{"compound": "the gas-phase reaction BMe2(StBu) → BMe2(SH) + Me2C=CH2", "method": "ωB97M(2)//PBE0-D3(BJ)", "remark": "not checked against measurements", "one-step activation enthalpy at 298 K [kJ mol⁻¹]": 252.8}
{"compound": "amorphous LaAlO3", "system": "reaction La-O + NH3 → La-NH2 + H-O of one molecule with one La-O bond, mean over 3 typical bonds", "method": "rev-vdW-DF2 on r2SCAN+rVV10 geometries", "remark": "barely checked against measurements; a learned potential made the glass; probably about 0.2 eV too low, to judge by coupled cluster on molecules; the search is unsure in glasses with a metal; at some sites the attacked bond doesn't fully break; at some sites a higher saddle may lie on the way", "transition-state energy relative to the gas-phase molecule and pristine glass [eV]": 1.95}